Calculated properties

wurtzite gallium mononitride, substitutional germanium on the nitrogen site (Ge_{N}), charge 0, spin 1/2, about C1 symmetry, nucleus: Ga with 4 N at 1.92 to 1.95 Å, 5.01 Å from the atom with the most spin by r2SCAN on HSE06 geometries → nuclear quadrupole coupling constant (NQCC) of gallium-69 -7.28 MHz, ∫(ρ↑ − ρ↓) dV over the atom's Voronoi cell 0.006 electrons
InGaZnO4 (indium gallium zinc oxide) (P2/m), substitutional phosphorus on the oxygen site (P_{O}), Ga and Zn ordered in rows, charge +2, spin 1/2, on the O site with 2 Ga and 2 Zn at a mean 2.03 Å, about C1 symmetry, nucleus: Ga with 4 O at 1.85 to 2.18 Å and 1 P at 2.32 Å, 2.32 Å from the atom with the most spin by r2SCAN on HSE06 geometries (remark: this charge is never the stable one) → nuclear quadrupole coupling constant (NQCC) of gallium-69 23.7 MHz, ∫(ρ↑ − ρ↓) dV over the atom's Voronoi cell 0.022 electrons
beta-gallia, silicon-oxygen pair (Si_{Ga}–O_{i}), charge 0, spin 1/2, on the Ga site with 4 O at a mean 1.84 Å, about C1 symmetry, nucleus: Ga with 6 O at 1.93 to 2.12 Å, 2.6 Å from the atom with the most spin by DD-PBE0 on HSE06 geometries (remark: this charge is never the stable one) → nuclear quadrupole coupling constant (NQCC) of gallium-69 -15.8 MHz, ∫(ρ↑ − ρ↓) dV over the atom's Voronoi cell -0.004 electrons